Simulation summary

* Sn4ZrS5Se5 [P3m1]: MS-PBEl (remark: doubtful: it includes the strain energy of another functional's geometry) formation energy -0.54 eV per atom